r2SCAN+rVV10 run on Al4 P6 S18 (C2), V_S^{0}, Wyckoff position 4c at (0.08, 0.02, 0.76), S-rich limit finished: formation energy of the unrelaxed defect = 1.65 eV, ΔM_tot = 0.0 μB
r2SCAN+rVV10 run on P1 Si1 Sn1 (Cmcm) finished: energy of exfoliation = 37.6 meV Å⁻², per-atom exfoliation energy = 90 meV per atom, monolayer density of states at the Fermi level = 0.20 per eV per atom, monolayer WF = 3.74 eV, vertical distance between the top and bottom atoms of a layer = 7.53 Å
DFT-r2SCAN run on Au2 Ba1 Pt3 (P6/mmm), (0001) surface plane, outermost layer half a layer of BaAu2, subsurface 3 Pt finished: mean of the two principal surface stresses (tension positive) = 2.8 N/m
r2SCAN+rVV10 run on Nb3 Te8 V1 (R-3m) finished: energy of exfoliation = 22.2 meV Å⁻², per-atom exfoliation energy = 87 meV per atom, exfoliation energy E_exf referenced to a more stable stacking sequence = 22.9 meV Å⁻², monolayer density of states at the Fermi level = 0.32 per eV per atom, monolayer WF = 4.85 eV